Calculated properties

r2SCAN meta-GGA predicts that Rb2Li2ZrS4 (C2/m) has an abs(C_Q) for Li of 0.045 MHz, a highest Li NQR frequency of 0.023 MHz, a V_zz(Zr) of -5.16 ×10²¹ V/m², a Zr-site field-gradient asymmetry parameter of 0.60, an abs(C_Q) for Zr of 22.0 MHz and a highest Zr NQR frequency of 6.21 MHz. r2SCAN meta-GGA gives SrLa2F8 (Cm) an abs(C_Q) for La of 66.7 MHz and a highest La NQR frequency of 14.2 MHz. r²SCAN+rVV10 gives Sn2SeCl2 (R-3m) an abs(C_Q) for Cl of 4.28 MHz and a highest Cl NQR frequency of 2.14 MHz. r2SCAN meta-GGA predicts that LaMgIn (P-62m) has an abs(C_Q) for Mg of 1.64 MHz and a highest Mg NQR frequency of 0.487 MHz. r2SCAN meta-GGA predicts that CsZnBe3F9 (cesium zinc beryllium fluoride) (P-6c2, no. 188) has an abs(C_Q) for Zn of 2.76 MHz, a highest Zn NQR frequency of 0.828 MHz, a V_zz(Be) of 0.24 ×10²¹ V/m², a Be-site field-gradient asymmetry parameter of 0.60, an abs(C_Q) for Be of 0.301 MHz and a highest Be NQR frequency of 0.159 MHz. r2SCAN meta-GGA predicts that ScCoSi (scandium cobalt silicide) (Pnma, no. 62) has an abs(C_Q) for Co of 53.0 MHz, a highest Co NQR frequency of 10.7 MHz, a V_zz(Si) of 2.24 ×10²¹ V/m² and a Si-site field-gradient asymmetry parameter of 0.55. r2SCAN meta-GGA gives the Sc-Ru-In compound Sc3Ru2In3 (P-62m, no. 189) an abs(C_Q) for Ru of 70.6 MHz, a highest Ru NQR frequency of 21.2 MHz, a V_zz(In) of -12.9 ×10²¹ V/m², an In-site field-gradient asymmetry parameter of 0.88, an abs(C_Q) for In of 241 MHz and a highest In NQR frequency of 37.5 MHz. r2SCAN meta-GGA gives the La-Pd-Pt-Zn compound La2PdPt3Zn4 (P-4m2, no. 115) an abs(C_Q) for Pd of 143 MHz and a highest Pd NQR frequency of 42.8 MHz. r²SCAN+rVV10 gives the Ru-Bi compound RuBi4 (P4/nbm, no. 125) an abs(C_Q) for Bi of 287 MHz and a highest Bi NQR frequency of 46.7 MHz. r2SCAN meta-GGA predicts that the Ta-Nb-Pd compound Ta7Nb2Pd (P-1, no. 2) has an abs(C_Q) for Pd of 31.4 MHz and a highest Pd NQR frequency of 8.41 MHz. r²SCAN+U predicts that CaMn2SbO4 (C2/c, no. 15) has an abs(C_Q) for Sb of 584 MHz and a highest Sb NQR frequency of 175 MHz. r2SCAN meta-GGA predicts that Ba2Pd4GeAs3 (P-4m2, no. 115) has an abs(C_Q) for Ge of 60.5 MHz and a highest Ge NQR frequency of 10.1 MHz. r2SCAN meta-GGA predicts that stillwellite-type PrGeBO5 (P3_1, no. 144) has an abs(C_Q) for B of 0.514 MHz and a highest B NQR frequency of 0.285 MHz. r²SCAN+rVV10 predicts that magnesium sulphide (P6_3/m, no. 176) has an abs(C_Q) for S of 2.09 MHz and a highest S NQR frequency of 1.08 MHz. r2SCAN meta-GGA gives KLi6ZrO6 (potassium lithium zirconium oxide) (R-3m, no. 166) an abs(C_Q) for Li of 0.216 MHz, a highest Li NQR frequency of 0.109 MHz, a V_zz(Zr) of 8.12 ×10²¹ V/m², a Zr-site field-gradient asymmetry parameter of 0.00, an abs(C_Q) for Zr of 34.6 MHz and a highest Zr NQR frequency of 10.4 MHz. r2SCAN meta-GGA gives BaZn2Al6 (P4/mmm) an abs(C_Q) for Zn of 5.37 MHz and a highest Zn NQR frequency of 1.61 MHz. r2SCAN meta-GGA predicts that Cu10Zn2Sb4S13 (I-42m) has an abs(C_Q) for Sb of 343 MHz and a highest Sb NQR frequency of 100 MHz. r2SCAN meta-GGA predicts that Cu2HfIn (P63/mmc) has an abs(C_Q) for Hf of 475 MHz, a highest Hf NQR frequency of 102 MHz, a V_zz(In) of 13.3 ×10²¹ V/m², an In-site field-gradient asymmetry parameter of 0.00, an abs(C_Q) for In of 248 MHz and a highest In NQR frequency of 41.4 MHz. r2SCAN meta-GGA gives BaMg4Si3 (barium magnesium silicide) (P4/mmm, no. 123) an abs(C_Q) for Mg of 1.21 MHz and a highest Mg NQR frequency of 0.348 MHz. r²SCAN+rVV10 gives Y4BiAs2 (Cmcm) an abs(C_Q) for As of 12.8 MHz and a highest As NQR frequency of 6.42 MHz. r2SCAN meta-GGA predicts that SrCaCu2Sb2 (P-3m1) has an abs(C_Q) for Ca of 0.166 MHz, a highest Ca NQR frequency of 0.035 MHz, a V_zz(Cu) of 7.69 ×10²¹ V/m², a Cu-site field-gradient asymmetry parameter of 0.00, an abs(C_Q) for Cu of 40.9 MHz and a highest Cu NQR frequency of 20.4 MHz. r²SCAN+U+rVV10 predicts that manganese(II) fluorosulfate (P-3, no. 147) has an abs(C_Q) for S of 13.5 MHz, a highest S NQR frequency of 6.73 MHz, a V_zz(O) of 13.6 ×10²¹ V/m², an O-site field-gradient asymmetry parameter of 0.16, an abs(C_Q) for O of 8.42 MHz and a highest O NQR frequency of 2.51 MHz. r2SCAN meta-GGA gives AlGe (aluminum germanide) (Cmc2_1, no. 36) an abs(C_Q) for Ge of 82.9 MHz and a highest Ge NQR frequency of 13.6 MHz. r2SCAN meta-GGA gives SrHfZr2N4 (strontium hafnium zirconium nitride) (R3m, no. 160) an abs(C_Q) for Hf of 624 MHz and a highest Hf NQR frequency of 134 MHz. r2SCAN meta-GGA gives Ca2BN2 (I4/mmm, no. 139) an abs(C_Q) for B of 3.64 MHz, a highest B NQR frequency of 1.82 MHz, a V_zz(N) of -0.43 ×10²¹ V/m², a N-site field-gradient asymmetry parameter of 0.00, an abs(C_Q) for N of 0.211 MHz and a highest N NQR frequency of 0.159 MHz. r2SCAN meta-GGA predicts that ZrPt3Al2 (P63/mmc) has an abs(C_Q) for Al of 5.55 MHz and a highest Al NQR frequency of 1.67 MHz. r2SCAN meta-GGA gives SrNiPdP2 (strontium nickel palladium phosphide) (I-4m2, no. 119) an abs(C_Q) for Ni of 4.84 MHz, a highest Ni NQR frequency of 2.42 MHz, a V_zz(P) of 6.42 ×10²¹ V/m² and a P-site field-gradient asymmetry parameter of 0.15. r2SCAN meta-GGA predicts that the Ti-Ta-Nb-Mo compound TiTaNbMo (Imm2, no. 44) has an abs(C_Q) for Ta of 803 MHz, a highest Ta NQR frequency of 169 MHz, a V_zz(Nb) of -4.71 ×10²¹ V/m², a Nb-site field-gradient asymmetry parameter of 0.60, an abs(C_Q) for Nb of 36.4 MHz and a highest Nb NQR frequency of 5.89 MHz. r2SCAN meta-GGA predicts that CaPt2Ge (calcium platinum germanide) (Cmcm, no. 63) has an abs(C_Q) for Ge of 18.5 MHz and a highest Ge NQR frequency of 3.05 MHz. r²SCAN+rVV10 gives Rb5LiO2Se (P4/mmm, no. 123) an abs(C_Q) for O of 0.240 MHz, a highest O NQR frequency of 0.072 MHz, a V_zz(Se) of -0.155 ×10²¹ V/m² and a Se-site field-gradient asymmetry parameter of 0.00. r2SCAN meta-GGA gives the Ni-Ru-Ir compound NiRuIr (Imm2, no. 44) an abs(C_Q) for Ru of 23.3 MHz and a highest Ru NQR frequency of 6.62 MHz. r2SCAN meta-GGA predicts that ordered Zr1.5Ti0.5Bi (Immm, no. 71) has an abs(C_Q) for Bi of 5.31 MHz and a highest Bi NQR frequency of 0.854 MHz.